* an O vacancy with added F near the interface of monoclinic HfO2(001) on amorphous SiO2, 0.6 Å into the amorphous SiO2 from interface 1: TASK (remark: one site in one model; a metastable level in HSE06; the same calculation in HSE06 missed its lab check) height of the +1/0 charge-state transition level above the valence band maximum of monoclinic HfO₂ 5.03 eV